DFT results

the gas-phase reaction Ru(C2H5)Cp(CO) + C6H5OH → RuH(OC6H5)(C2H5)Cp(CO), second reactant: a molecular model of a phenolic hydroxyl; surface modeled: an oxidised carbon mask, or a resist | ωB97X-D3(BJ) (remark: a species has a lower, rearranged form; the path may end in a higher isomer of the product) | zero-point contribution to the reaction enthalpy 0.6 kJ/mol